We ran DFT (r2SCAN) on Al1 As1 P1 Y1 (space group Cm, No. 8) and found that its ⟨d⟩ from the Y site to its 4 NNs is 2.821 angstrom.